Simulation summary

- tin interstitial in amorphous NbN, starting positions at the largest voids, after relaxation, mean over sites: PBEsol on r²SCAN geometries (remark: the same calculation in r2SCAN missed its lab check; a learned potential made the glass; an estimate, as the glass settled further at some sites; the glass settled further at some sites; single hops understate the barrier to diffusion) dissolution energy at the saddle point of the lowest-barrier hop, relative to bulk Sn 3.55 eV
- an extra Cu atom in amorphous Ta39Al14N47, relaxed from the largest voids, mean over sites: DFT-r2SCAN (remark: this method missed its lab check; a learned potential made the glass; an estimate, as the glass settled further at some sites; single hops understate the barrier to diffusion) dissolution energy at the saddle point of the lowest-barrier hop, relative to bulk Cu 2.63 eV
- molybdenum interstitial in amorphous Ta50Si20N30, starting positions at the largest voids, after relaxation, mean over sites: DFT-r2SCAN (remark: this method missed its lab check; a learned potential made the glass; the glass settled further at some sites; a lower path may be missing; an estimate, as the glass settled further at some sites; single hops understate the barrier to diffusion) dissolution energy at the saddle point of the lowest-barrier hop, relative to bulk Mo 2.24 eV
- tantalum interstitial in amorphous Ru80P20, starting positions at the largest voids, after relaxation, mean over sites: PBEsol on r²SCAN geometries (remark: not checked against measurements; a learned potential made the glass; other atoms move most in some hops) dissolution energy at the saddle point of the lowest-barrier hop, relative to bulk Ta 1.10 eV
- molybdenum interstitial in amorphous TaC, starting positions at the largest voids, after relaxation, mean over sites: DFT-r2SCAN (remark: this method missed its lab check; a learned potential made the glass; a lower path may be missing; an estimate, as the glass settled further at some sites; the glass settled further at some sites; single hops understate the barrier to diffusion) dissolution energy at the saddle point of the lowest-barrier hop, relative to bulk Mo 1.71 eV